formula & space group & theory & remark & ΔE$_{f}$ [eV atom⁻¹] \\
\hline
rhombohedral V$_{2}$SrBa$_{2}$O$_{8}$ & R$\bar{3}$m & PBEsol & - & -2.96 \\
trigonal Zr$_{2}$HfGe$_{2}$ & P3m1 & r²SCAN & - & -0.31 \\
tetragonal Al$_{2}$Ag$_{2}$Y & I4/mmm & PBEsol & - & -0.33 \\
rhombohedral AuCu$_{2}$Fe & R$\bar{3}$m & LDA & - & 0.19 \\
cubic Sn$_{4}$In$_{4}$SbAs$_{3}$ & P$\bar{4}$3m & AM05 & - & 0.19 \\
orthorhombic Mg$_{2}$PN$_{3}$ & Cmc2$_{1}$ & r²SCAN & - & -1.19 \\
perovskite potassium magnesium trifluoride & Pm$\bar{3}$m & PBEsol+D3 & - & -3.62 \\
CoCu2AuIn2 & P-4m2 & PBEsol & - & 0.07 \\
tetragonal Al$_{2}$Mo$_{2}$Ti & P4/mbm & MS-B86bl & - & -0.21 \\
C12H8AgN5Se3 & C2 & LDA & doubtful: it includes the strain energy of another functional's geometry & 0.23 \\
trigonal NiZn$_{2}$Ag$_{3}$Na$_{3}$O$_{6}$ & P31m & vdW-DF2 & doubtful: it includes the strain energy of another functional's geometry & -1.10 \\
trigonal In$_{9}$CuNi$_{5}$ & P31m & r²SCAN & - & -0.19 \\
Nb5Ge & P-62m & r2SCAN+rVV10 & - & 0.06 \\
trigonal Cu$_{3}$Ti$_{2}$Ta$_{2}$ & P3m1 & HSE06 & - & 0.06 \\
monoclinic ZrHf$_{3}$S$_{6}$Se$_{2}$ & C2/m & rev-vdW-DF2 & - & -1.63 \\
monoclinic Zr$_{4}$Hf$_{4}$CN & C2/m & HSE06 & doubtful: it includes the strain energy of another functional's geometry & -0.58 \\
orthorhombic CuMoHf$_{6}$ & Pmmm & MACE-MPA-0 (machine-learned potential) & - & -0.05 \\
tetragonal AlSc$_{4}$AgSe$_{8}$ & P$\bar{4}$2m & MACE-MPA-0+D3(BJ) (machine-learned potential) & - & -1.14 \\
Ba2N6IBr & Pm & PET-MAD-S 1.6 (machine-learned potential) & - & -0.95 \\
monoclinic CdAgSr$_{2}$ & P2$_{1}$/m & PBEsol & - & -0.28 \\
tetragonal PdCaCl$_{4}$ & I4/mcm & PBEsol & - & -1.45 \\
monoclinic C$_{10}$H$_{10}$F$_{6}$IN$_{2}$P & C2/m & r2SCAN+D4 & - & -0.73 \\
hexagonal Cu$_{6}$YLaCa & P6/mmm & PBEsol & - & -0.14 \\
rhombohedral Fe$_{17}$La$_{2}$ & R$\bar{3}$m & PBEsol & - & 0.09 \\